Calculated properties

orthorhombic Ir3Ni3Zr2 in Pmmm, Cu_Ni center (next to 6 Ir, 2 Ni and 4 Zr), 1 of 12 replaced by PET-OMat-S (machine-learned potential) -> substitutional energy 0.25 eV
orthorhombic LaO3Ti, Cl_O center (4-fold site), 1 of 24 replaced by r²SCAN -> substitutional energy 5.22 eV
trigonal Al5GaN3P3 in P3m1, Ge_P center (next to 4 Al), 1 of 12 replaced by SevenNet-0+D3(BJ) (machine-learned potential) -> substitutional energy 1.23 eV
Y3AlN in Pm-3m, Si substituting for Al, 1 in 8 by HSE06 -> substitutional energy 0.09 eV
tetragonal Hf3Si2 in P4/mbm, Au_Si center, 1 of 12 replaced by PBEsol -> substitutional energy 1.44 eV
HfCoSi in Pnma, Bi substituting for Co, 1 in 8 by PBEsol -> substitutional energy 4.18 eV
Sr2Pd4Zn3Al in P-4m2, In substituting for Al, 1 in 4 by r2SCAN+SOC (remark: doubtful: it includes the strain energy of another functional's geometry) -> substitutional energy 0.22 eV
orthorhombic BaCu3O4 in Cmmm, Co_Cu center (site 2 of 2), 1 of 12 replaced by r2SCAN+rVV10 -> substitutional energy -0.47 eV
VCo2Si3 in R3m, Ni substituting for Co (next to 7 Si and 1 V), 1 in 8 by PET-OMat-S (machine-learned potential) -> substitutional energy -0.01 eV
trigonal S10Sn3Zr2 in P-3m1, Al_Sn center (site 2 of 2), 1 of 9 replaced by r²SCAN (remark: doubtful: it includes the strain energy of another functional's geometry) -> substitutional energy -0.27 eV
cubic BC4CuN4 in P-43m, Nb_Cu center, 1 of 4 replaced by r2SCAN+D3(BJ) -> substitutional energy 1.24 eV
TaRu6Al5 in C2/m, Ni substituting for Ru (next to 7 Al, 6 Ru and 1 Ta), 1 in 18 by r²SCAN -> substitutional energy -0.11 eV